DFT results

According to r2SCAN, MnHf<sub>6</sub>AsP [P-6] (FM spin arrangement) (remark: doubtful) has a magnetization M of 0.2 Bohr magnetons per atom.
According to TM, Ni<sub>2</sub>La<sub>2</sub>O<sub>5</sub> [C2/c] has a magnetization M of 0.2 Bohr magnetons per atom.
At the optB88-vdW level, TiNiSi-type CoMnSi (ε<sub>biax</sub> = +2% in the (001) plane) shows a magnetization M of 1.1 Bohr magnetons per atom.
According to rVV10+SOC, SiMnSe<sub>4</sub> [C2/m] (ε<sub>biax</sub> = -1% in the (100) plane) has a magnetization M of 0.5 Bohr magnetons per atom.
At the BEEF-vdW level, Fe5Cd [Cmmm] shows a magnetization M of 2.0 Bohr magnetons per atom.
According to mBJ, MnCuRbTe<sub>2</sub> [I-4m2] (uniaxial [001] strain of +2.4%) has a magnetization M of 1.0 Bohr magnetons per atom.
At the PBEsol level, gamma′-Co<sub>3</sub>Al (remark: doubtful) shows a magnetization M of 1.0 Bohr magnetons per atom.
According to BLYP, FeCr<sub>3</sub>S<sub>4</sub> [I-42m] (fixed Cu<sub>3</sub>FeS<sub>4</sub> cell) (remark: doubtful) has a magnetization M of 0.9 Bohr magnetons per atom.
At the WC level, Co<sub>2</sub>Cu<sub>2</sub>Ru<sub>3</sub> [C2/m] shows a magnetization M of 0.4 Bohr magnetons per atom.
At the PBEsol level, Mn<sub>2</sub>TaHf [Cmmm] shows a magnetization M of 0.1 Bohr magnetons per atom.
According to r2SCAN, Ni<sub>2</sub>PtCo<sub>6</sub> [P-3m1] has a magnetization M of 1.4 Bohr magnetons per atom.
According to r2SCAN, Al<sub>5</sub>Mn<sub>2</sub>Hf [I4/mmm] has a magnetization M of 0.0 Bohr magnetons per atom.
According to optB88-vdW, CoNi<sub>4</sub>Pt<sub>5</sub> [P4/mmm] (sheared by +5.4% between the [110] and [001] axes) has a magnetization M of 0.6 Bohr magnetons per atom.
At the r2SCAN level, Ni<sub>4</sub>Co<sub>5</sub>Rh [P3m1] (ε<sub>biax</sub> = -1.5% in the (0001) plane) shows a magnetization M of 1.2 Bohr magnetons per atom.
According to optPBE-vdW, FeLa<sub>2</sub>MgO<sub>6</sub> [C2/m] (at 6 GPa) has a magnetization M of 0.2 Bohr magnetons per atom.
According to HSEsol, PtCo2Ni2Al5 [R3m] (remark: doubtful) has a magnetization M of 0.4 Bohr magnetons per atom.
According to HSEsol, RhPt<sub>6</sub>Co<sub>4</sub>Fe [Pmm2] has a magnetization M of 1.3 Bohr magnetons per atom.
According to PBEsol, KPrS2 [R-3m] has a magnetization M of 0.5 Bohr magnetons per atom.
According to rVV10, V<sub>2</sub>SSe<sub>3</sub> [Pmm2] has a magnetization M of 0.3 Bohr magnetons per atom.
At the r2SCAN level, Fe<sub>2</sub>WNb<sub>3</sub> [P4/mmm] shows a magnetization M of 0.4 Bohr magnetons per atom.
According to PBEsol, Cu2CoI4 [Fmm2] has a magnetization M of 0.0 Bohr magnetons per atom.
At the r2SCAN level, H<sub>4</sub>MnSb<sub>3</sub>NS<sub>6</sub> [R3] shows a magnetization M of 0.3 Bohr magnetons per atom.
According to r2SCAN, Cu<sub>2</sub>Pt<sub>3</sub>Fe<sub>2</sub> [C2/m] has a magnetization M of 1.0 Bohr magnetons per atom.
According to MVS, Co4Ga3Sn [R-3m] has a magnetization M of 0.3 Bohr magnetons per atom.